compound & case & theory & remark & charge state with the lowest formation energy at every Fermi level in the Si$_{0.5}$Ge$_{0.5}$ gap [e] \\
\hline
regular Si-Si bond with added 2 H near the interface of SiO2 on relaxed Si0.5Ge0.5(001) & z = 0.7 Å into Si$_{0.5}$Ge$_{0.5}$, with z = 0 at interface 2 & HISS & one site in one model; shallow levels aren't counted & 0.00 \\